Computed values

We ran DFT-HSE06 on the Cd1 O4 U1(010) surface in Cmmm (7.1 Å thick) and found that its average nearest-neighbor distance ⟨dNN⟩ is 2.069 Å, its geometric slab thickness excluding atomic radii is 6.187 Å and its minimum nearest-neighbour distance is 1.966 Å.

When the Ag1 Ca1 Cu1 Si2(100) surface in I-4m2 (4.1 Å thick) is calculated with DFT-r2SCAN, the average nearest-neighbor distance ⟨dNN⟩ is 2.489 Å, the geometric slab thickness excluding atomic radii is 3.210 Å and the minimum nearest-neighbour distance is 2.321 Å.

We ran DFT-r2SCAN on the Cu2 La1(100) surface in I4₁/amd (11.9 Å thick) and found that its average nearest-neighbor distance ⟨dNN⟩ is 2.618 Å, its geometric slab thickness excluding atomic radii is 9.952 Å and its minimum nearest-neighbour distance is 2.394 Å.

When the (110) surface of Li2CaBr4 in C2/m (4.0 Å film) is calculated with DFT-HSE06, the average nearest-neighbor distance ⟨dNN⟩ is 2.540 Å, the geometric slab thickness excluding atomic radii is 2.684 Å and the minimum nearest-neighbour distance is 2.482 Å.

We ran DFT-r2SCAN on the Ba3 Ca1(110) surface in P4/mmm (16.9 Å thick) and found that its average nearest-neighbor distance ⟨dNN⟩ is 4.111 Å, its geometric slab thickness excluding atomic radii is 14.12 Å and its minimum nearest-neighbour distance is 3.966 Å.

When a (001) slab of Si1 W1 Zr1 (film thickness ~8 Å, plane indexed on the ordered lattice, Ta replacing the outermost Zr atoms) is calculated with DFT-PBEsol, the average nearest-neighbor distance ⟨dNN⟩ is 2.572 Å, the thickness between the outermost atoms is 6.396 Å and the first-neighbor distance from a substitutional site to the film's host atoms is 2.629 Å.

We ran DFT-PBEsol on a (100) slab of Al2 O1 Y4 (film thickness ~11 Å, plane indexed on the ordered lattice, Er replacing the outermost Y atoms) and found that its average nearest-neighbor distance ⟨dNN⟩ is 2.601 Å, its thickness between the outermost atoms is 9.651 Å and its first-neighbor distance from a substitutional site to the film's host atoms is 2.289 Å.

We ran r²SCAN+rVV10 on a two-dimensional structure of Ge2 Sb3 Sc1 Te8 in Cm (1-layer slab) and found that its average nearest-neighbor distance ⟨dNN⟩ is 2.917 Å, its thickness between the outermost atoms is 10.84 Å, its cell length a is 4.180 Å and its b lattice parameter is 7.267 Å.

When the Ta5 Ti1(010) surface in P2₁/m (9.2 Å thick) is calculated with DFT-r2SCAN, the average nearest-neighbor distance ⟨dNN⟩ is 2.746 Å, the geometric slab thickness excluding atomic radii is 6.799 Å and the minimum nearest-neighbour distance is 2.733 Å.

When the Au1 In1 Sc1(10-10) surface in P-62m (4.4 Å thick) is calculated with DFT-r2SCAN, the average nearest-neighbor distance ⟨dNN⟩ is 2.829 Å, the geometric slab thickness excluding atomic radii is 3.263 Å and the minimum nearest-neighbour distance is 2.824 Å.

When a sheet of CoSBr in C2/m (2 layers) is calculated with r²SCAN+rVV10, the average nearest-neighbor distance ⟨dNN⟩ is 2.280 Å, the thickness between the outermost atoms is 8.733 Å and the mean interlayer spacing ⟨d⟩ is 5.864 Å.

When the Hf2 In1 Rh2(100) surface in P4/mbm (11.3 Å thick) is calculated with DFT-r2SCAN, the average nearest-neighbor distance ⟨dNN⟩ is 2.713 Å, the geometric slab thickness excluding atomic radii is 9.629 Å and the minimum nearest-neighbour distance is 2.603 Å.

We ran DFT-r2SCAN on the (110) surface of Ag2Cu7 in Immm (6.3 Å film) and found that its average nearest-neighbor distance ⟨dNN⟩ is 2.495 Å, its geometric slab thickness excluding atomic radii is 4.363 Å and its minimum nearest-neighbour distance is 2.425 Å.

When the (110) surface of Zr3Pd5 in P4/mmm (9.7 Å film) is calculated with DFT-r2SCAN, the average nearest-neighbor distance ⟨dNN⟩ is 2.725 Å, the geometric slab thickness excluding atomic radii is 7.361 Å and the minimum nearest-neighbour distance is 2.678 Å.

We ran DFT-r2SCAN on the Al2 In1 Zr1(100) surface in I-4m2 (6.0 Å thick) and found that its average nearest-neighbor distance ⟨dNN⟩ is 2.824 Å, its geometric slab thickness excluding atomic radii is 4.400 Å and its minimum nearest-neighbour distance is 2.781 Å.

When the Al2 B2 Fe3(110) surface in Cmmm (14.2 Å thick) is calculated with DFT-PBEsol, the average nearest-neighbor distance ⟨dNN⟩ is 2.084 Å, the geometric slab thickness excluding atomic radii is 13.66 Å and the minimum nearest-neighbour distance is 1.730 Å.

We ran DFT-PBEsol on the Fe4 Rh1 Zr5(101) surface in P4/mmm (6.2 Å thick) and found that its average nearest-neighbor distance ⟨dNN⟩ is 2.579 Å, its geometric slab thickness excluding atomic radii is 5.134 Å and its minimum nearest-neighbour distance is 2.452 Å.

When the Mo4 V1(0001) surface in R-3m (8.9 Å thick) is calculated with DFT-r2SCAN, the average nearest-neighbor distance ⟨dNN⟩ is 2.543 Å, the geometric slab thickness excluding atomic radii is 7.626 Å and the minimum nearest-neighbour distance is 2.440 Å.

When the Ga2 Ge1 Mn2(10-10) surface in P-3m1 (7.1 Å thick) is calculated with DFT-PBEsol, the average nearest-neighbor distance ⟨dNN⟩ is 2.432 Å, the geometric slab thickness excluding atomic radii is 5.758 Å and the minimum nearest-neighbour distance is 2.387 Å.

When the Pt8 Ru1(110) surface in I4/mmm (11.7 Å thick) is calculated with DFT-r2SCAN, the average nearest-neighbor distance ⟨dNN⟩ is 2.703 Å, the geometric slab thickness excluding atomic radii is 9.698 Å and the minimum nearest-neighbour distance is 2.663 Å.

When the Ca2 In1(010) surface in Pnma (10.6 Å thick) is calculated with DFT-PBEsol, the average nearest-neighbor distance ⟨dNN⟩ is 3.279 Å, the geometric slab thickness excluding atomic radii is 9.108 Å and the minimum nearest-neighbour distance is 3.187 Å.

When the Pt1 Ta1(110) surface in P4/nmm (7.1 Å thick) is calculated with DFT-r2SCAN, the average nearest-neighbor distance ⟨dNN⟩ is 2.620 Å, the geometric slab thickness excluding atomic radii is 4.774 Å and the minimum nearest-neighbour distance is 2.595 Å.

When the Fe3 Sn1(10-10) surface in P6₃/mmc (9.3 Å thick) is calculated with DFT-PBEsol, the average nearest-neighbor distance ⟨dNN⟩ is 2.451 Å, the geometric slab thickness excluding atomic radii is 7.933 Å and the minimum nearest-neighbour distance is 2.342 Å.

We ran DFT-r2SCAN on the (001) surface of VIr2 in I41/amd (17.3 Å film) and found that its average nearest-neighbor distance ⟨dNN⟩ is 2.655 Å, its geometric slab thickness excluding atomic radii is 15.33 Å and its minimum nearest-neighbour distance is 2.627 Å.